Simulation summary

Q: What does r2SCAN+rVV10 give for the added Zr atom (originally bonded to 6 F) carrying 2 Br (the surface has 2 F fewer) on β-ZrF4(100) with one added ZrF4 unit (1.54 nm² cell)?
A: The Bader charge of the Zr atom is 2.67 e, the total Bader charge of the ligands is -1.11 e, the outward displacement of the Zr atom is -0.13 Å, the length of the Zr atom's shortest bond to the surface is 1.98 Å and the number of the Zr atom's remaining bonds to the surface is 4.

Task: estimate the r2SCAN+rVV10 result for a top Zr atom (originally bonded to 6 F; already out on the surface, 6.4 Å from its lattice site) carrying 2 HCOO (the surface has 2 F fewer) on fluorinated (-111)-oriented slab of monoclinic ZrO2 with 18.0 × 10¹⁴ fluorine atoms per cm² (restructured surface, 1.33 nm² supercell) (remark: includes a rearrangement of the surface; the surface has many rebuilt forms, and lower ones may exist; the surface is metastable, as it has a lower form).
Answer: Bader charge of the Zr atom 2.82 e, total Bader charge of the ligands -1.29 e, outward displacement of the Zr atom -1.30 Å, length of the Zr atom's shortest bond to the surface 2.15 Å and number of the Zr atom's remaining bonds to the surface 4

Q: What does r2SCAN+rVV10 give for the added Zr atom (originally bonded to 6 F) carrying 2 OiPr (the surface has 2 F fewer) on β-ZrF4(100) + 1 ZrF4 unit (1.54 nm² slab cell) (remark: a state may be metastable)?
A: The Bader charge of the Zr atom is 2.76 e, the total Bader charge of the ligands is -1.06 e, the outward displacement of the Zr atom is 0.02 Å, the length of the Zr atom's shortest bond to the surface is 2.11 Å and the number of the Zr atom's remaining bonds to the surface is 3.